Calculated properties

According to HSE06, Cr3Ti(PO4)6 (space group P1) has a maximum magnitude of the atomic-sphere moment μ(Cr) of 1.71 μ_B. At the r2SCAN level, Al₆LaPd (space group #123) shows an average interband ε₂ between 800 and 2500 nm of 34. At the r²SCAN+rVV10 level, Br₅FHg₃ (space group #2) shows a volume of 29.6 A^3/atom. According to r2SCAN, Ge₃La₂Zn₅ (space group #72) has a CIE 1976 lightness of 79, an a* value of 1, a yellowness (b*) of 0.00 and a CIELAB chroma C* of 1. At the r2SCAN level, BeCe₂Ir₃ (space group #166) shows a partial DOS of Ce 5d states at EF per eV and Ce atom of 0.34, a partial DOS of Ce 4f states at EF per eV and Ce atom of 1.54 and a partial DOS of Ir 5d states at EF per eV and Ir atom of 0.18. According to r2SCAN, BaGa₃Pd (space group #107) has an abs. cross section per particle volume (small sphere in water, 400–700 nm) of 24 μm²/μm³ and an abs. cross section per particle volume (small sphere in water, 700–1350 nm) of 3.3 μm²/μm³. According to r2SCAN, Co₄LaNaP₄ (space group #123) has an average Bader volume per Na atom of 7.5 Å³, an average Bader volume per La atom of 21.0 Å³, an average Bader volume per Co atom of 11.6 Å³ and an average Bader volume per P atom of 17.9 Å³. At the r²SCAN+U level, In₂O₅V (space group #33) shows a modulus of rigidity of 81.6 GPa, a Young's modulus E of 213 GPa, a negative ratio of transverse to axial strain of 0.31, a D_calc of 6.39 g/cm^3, a bulk modulus of elasticity of 182 GPa and a universal anisotropy index A^U of 0.08. Experimentally, In2O5V (Pnma) has a density of 6.52 g/cm³ (single crystal, measured density).